| Compound | Symmetry | System | Functional | net Bader charge on O in the ground state [e] | Δq_Bader(O) relative to the pristine bulk [e] |
|---|---|---|---|---|---|
| alpha-quartz SiO2 | P3_221, no. 154 | Sn-vacancy pair (Sn_Si–V_O), charge 0, atom: O with 1 Si at 1.60 Å and 1 Sn at 1.97 Å, 2.0 Å from the defect | r²SCAN | -1.45 | 0.17 |